Computed values

brannerite-type UTi2O6(110) surface, 3.4 Å film by HSE06 hybrid DFT -> net moment 0.22 μB/atom
BaEu2NiO5 (Immm) by HSE06 hybrid DFT -> net moment 1.56 μB/atom
Sc3Al5Ir4Co2Ni2 (Pm) by HSE06 hybrid DFT -> net moment 0.18 μB/atom
GdY2Zn6Al6 (Fmmm) by r2SCAN meta-GGA -> net moment 0.48 μB/atom
orthorhombic lanthanum vanadite(100) surface, 11.0 Å film by HSE06 hybrid DFT (remark: not the ground state) -> net moment 0.40 μB/atom
TiVO4, (110) film, about 14 Å thick ({112} on the underlying tetragonal axes), with S for the outermost O by r2SCAN meta-GGA -> net moment 0.17 μB/atom
MnFe2Pt2Ni(110) surface (P4/mmm), 3.8 Å film by GGA-PBEsol (remark: not the ground state; doubtful) -> net moment 1.17 μB/atom
Cs2TlMnCl6, thin (110)-oriented layer, about 8 Å thick (on the ordered crystal's own axes) by DFT-LDA -> net moment 0.40 μB/atom